- CoCu5Al4 in C2/m, no. 12: DFT (PBEsol) bulk modulus 134 GPa
- Y2FeRu3As2P2 in C2, no. 5: MACE-MPA-0 (machine-learned potential) bulk modulus 135 GPa
- CoAg in P-3m1, no. 164: PET-OMat-S (machine-learned potential) bulk modulus 124 GPa
- MnSnNi6 in Fm-3m, no. 225: DFT (r2SCAN) bulk modulus 181 GPa
- ZrFeNi3Pd in R3m, no. 160: EAM (force field) bulk modulus 189 GPa
- Ca3AlO in Pm-3m, no. 221: DFT (PBEsol) bulk modulus 55 GPa
- TaMnFeSn in F-43m, no. 216: DFT (PBEsol) bulk modulus 230 GPa
- NiPd5Fe2 in I4/mmm, no. 139: PET-OMat-S (machine-learned potential) bulk modulus 147 GPa
- Sn2Si2CGe3 in Cmm2, no. 35: PET-OMat-S (machine-learned potential) bulk modulus 70 GPa
- Ba2SrZn3O6 in C2, no. 5: DFT (PBEsol) bulk modulus 94 GPa
- ordered ZnSn0.5Si0.25Ge0.25N2 in Pm, no. 6: PET-OMAD-S (machine-learned potential) bulk modulus 163 GPa
- Ba2CaB2S6 in C2/m, no. 12: DFT (PBEsol) bulk modulus 43 GPa